Calculated properties

Crystal & Space group & System & Functional & Conduction band minimum below the vacuum level [eV] \\
\hline
Cd2HgSTe2(010) surface & Imm2 & 6.7 Å thick film & r2SCAN & 4.37 \\